Calculated properties

Hf₄S₅Se₃ in P3m1, Nb_Hf (site 2 of 4), 1/12 substitution; r2SCAN+rVV10; substitution energy E_sub 2.28 eV
Rh₂Al₅ in P6₃/mmc, Zn_Al (next to 8 Al and 4 Rh), 1/20 substitution; r²SCAN; substitution energy E_sub 0.60 eV